Calculated properties

r2SCAN predicts that NiCuSi in #216 has a density of states within about 0.2 eV of the Fermi energy of 0.462 states/eV per atom and an average Fermi velocity of 8.537 10⁵ m/s.

r²SCAN+rVV10 predicts that the (010) surface of NbWMo2 in Cmm2 (4.5 Å film) has a density of states within about 0.2 eV of the Fermi energy of 0.932 states/eV per atom.

vdW-DF-cx gives the (10-10) surface of C14 Laves phase CaLi2 in P63/mmc (5.3 Å film) a density of states within about 0.2 eV of the Fermi energy of 0.755 states/eV per atom.

PBE predicts that the (100) face of HfWO4 in #31 (film 9.1 angstroms in thickness) has a density of states within about 0.2 eV of the Fermi energy of 0.258 states/eV per atom.

r2SCAN gives the (001) surface of Cu in Fm-3m (19.6 Å film) a density of states within about 0.2 eV of the Fermi energy of 0.308 states/eV per atom.

WC gives the (111) face of gold (film 12.0 angstroms in thickness) a density of states within about 0.2 eV of the Fermi energy of 0.318 states/eV per atom.

RPBE predicts that the (10-10) face of α-tantalum hemicarbide in #164 (film 13.4 angstroms in thickness) has a density of states within about 0.2 eV of the Fermi energy of 0.631 states/eV per atom.

r2SCAN predicts that Cu3Sn in #194 has a density of states within about 0.2 eV of the Fermi energy of 0.247 states/eV per atom.

PBEsol gives the (110) face of PtPdZn2 in #47 (film 6.6 angstroms in thickness) a density of states within about 0.2 eV of the Fermi energy of 0.351 states/eV per atom.

RPBE gives WSnO4 in #65 a density of states within about 0.2 eV of the Fermi energy of 0.416 states/eV per atom.

PBEsol predicts that the (110) face of B2 NiMn (film 4.1 angstroms in thickness) has a density of states within about 0.2 eV of the Fermi energy of 0.651 states/eV per atom, an electron spin polarization in an energy window around EF of -18.61 % and a largest local magnetic moment (spin contribution) of 3.493 Bohr magnetons.

revPBE gives the (100) face of PtPdSi2 in #31 (film 7.1 angstroms in thickness) a density of states within about 0.2 eV of the Fermi energy of 0.384 states/eV per atom.

r²SCAN+D3(BJ) gives the (110) face of NaTl-type lithium aluminide (film 15.7 angstroms in thickness) (remark: doubtful) a density of states within about 0.2 eV of the Fermi energy of 0.172 states/eV per atom.

revPBE+D3(BJ) predicts that hexagonal diamond tin (remark: doubtful) has a density of states within about 0.2 eV of the Fermi energy of 0.031 states/eV per atom.

PBEsol predicts that the (001) face of PdSeS in #14 (film 8.7 angstroms in thickness) has a density of states within about 0.2 eV of the Fermi energy of 0.324 states/eV per atom.

r2SCAN predicts that AgCuAl2 in #44 has a density of states within about 0.2 eV of the Fermi energy of 0.230 states/eV per atom and an average Fermi velocity of 9.330 10⁵ m/s.